DFT results

TiIrCoGe (I-4m2, No. 119), +2% uniaxial strain along [001] by SG4 → strain-induced change in total energy 4.001 meV atom⁻¹, axial stress under uniaxial loading (tensile positive) 5.072 GPa
Sr2SeH2 (I4/mmm, No. 139) by HSE06 (remark: without LO-TO splitting) → highest phonon wavenumber at q = 0 (without LO–TO splitting) 948 cm^-1
Cs3Ag2Cl2Br3 (I4/mmm, No. 139) by MACE-MPA-0 (machine-learned potential) → formation energy -1.40 eV/atom
Pt3Pd (Cmmm) by HISS+SOC → density of states N(E) averaged over approximately EF ± 0.2 eV 1.060 states/eV per atom, average Fermi velocity 4.007 10⁵ m/s